1. Cs₂TlCl₅ (I4mm, No. 107), (100) face, slab thickness = 19.3 Å: DFT-HSE06 theoretical band gap 3.57 eV
2. Ba₅Sr₄ (I4/mmm, No. 139): DFT-PBEsol bulk modulus B 11 GPa
3. AgS₂ (Cc, No. 9), Ag_{S} (q = 0) defect (site 4 of 4), simulation box of 36 atoms: DFT-r2SCAN largest displacement magnitude among host-lattice atoms 0.455 Å
4. Al₆PAsSb₄ (P1, No. 1), B_{Al} defect (site 6 of 6), site fraction 1/24: DFT-HSE06 theoretical largest energy gap near the Fermi level 1.379 eV, theoretical HOMO-LUMO gap 1.379 eV
5. MnCoGa₂ (P4/mmm, No. 123), Va_{Ga} (q = 0) defect, simulation box of 32 atoms: DFT-PBEsol density of states within about 0.4 eV of the Fermi energy 0.636 states/eV per atom, degree of spin polarisation around EF -18.86 %, largest atomic spin magnetic moment 2.541 Bohr magnetons
6. In4AlGa5As8Bi2 (C2): DFT-r2SCAN density ρ 5.738 g/cc, nearest-neighbor distance averaged over all atoms 2.547 Å, a-axis lattice constant 5.977 Å, b 30.02 Å, lattice constant c 5.974 Å, lattice parameter β (conventional cell) 90.04 °
7. AlNbCN (P3m1, No. 156), (112̄0) face, slab thickness = 4.8 Å: r²SCAN+SOC density of states within about 0.2 eV of the Fermi energy 0.235 states/eV per atom
8. GaAl₂AsSb₂ (Cm, No. 8): DFT-PBEsol electron band mass 0.18 m_0
9. HfZrSSe₃ (P2/m, No. 10), Va_{Zr} (q = 0) defect (next to 2 S and 4 Se), relative to the pure elements, supercell of 24 atoms: r²SCAN+D3(BJ) defect formation energy 7.84 eV
10. ordered Mg₀.₂Cd₀.₈Te (R3m, No. 160), (112̄0) face, slab thickness = 6.9 Å: DFT-HSE06 theoretical band gap 2.42 eV
11. SrN₆ (Fddd, No. 70), (010) face, slab thickness = 14.4 Å: MGGAC electron affinity (EA) 1.76 eV
12. ZrCuSn (P6̄m2, No. 187), (112̄0) face, slab thickness = 8.8 Å: DFT-HSE06 WF 4.25 eV
13. Ba₄Sr₈Mg₃In (I4mm, No. 107): DFT-HSE06 density of states within about 0.4 eV of the Fermi energy 0.908 states/eV per atom
14. BaPt₂GeBi (P2₁/m, No. 11), (010) face, slab thickness = 9.3 Å: DFT-HSE06 WF 3.47 eV
15. MoNiAs (P6̄2m, No. 189): DFT (LDA) (remark: doubtful: it includes the strain energy of another functional's geometry) ΔEf -0.26 eV atom⁻¹
16. Ga₄NPAs₂ (I4̄2m, No. 121), (100) face, slab thickness = 5.3 Å: DFT-HSE06 IP 5.15 eV
17. TiPd₇ (C2/m, No. 12), Cd_{Pd} defect (next to 12 Pd), site fraction 1/28: DFT-r2SCAN density of states within about 0.4 eV of the Fermi energy 0.751 states/eV per atom
18. Li₂CdSiO₄ (Pmn2₁, No. 31), Bi_{Si} defect, site fraction 1/4: DFT-HSE06 (remark: doubtful) theoretical largest energy gap near the Fermi level 1.462 eV
19. Cu₄CrFeSi₂Se₈ (Amm2, No. 38): DFT-r2SCAN ΔEf -0.39 eV atom⁻¹
20. silicon ditelluride (SiTe₂), Va_{Te} (q = 0) defect (site 2 of 2) in a sheet, simulation box of 24 atoms: mBEEF IP 5.64 eV
21. Ir3WO8 (Immm): SCAN (remark: doubtful: it includes the strain energy of another functional's geometry) enthalpy of mixing ΔH_mix from the P42/mnm end members IrO₂ and WO₂ -24.34 meV atom⁻¹
22. HfZrGe₂As₂ (P4mm, No. 99), Xeᵢ (q = 0) defect, relative to the pure elements, supercell of 24 atoms: DFT-r2SCAN defect formation energy 8.71 eV
23. Pd₆CuGa (P4/mmm, No. 123), Cu_{Pd} (q = 0) defect (site 1 of 2), simulation box of 32 atoms: HLE17 density of states within about 0.4 eV of the Fermi energy 0.689 states/eV per atom
24. barium aluminum sulfide (BaAl₂S₄) (P4/nbm, No. 125), (100) face, slab thickness = 11.5 Å: r²SCAN+SOC IP 6.42 eV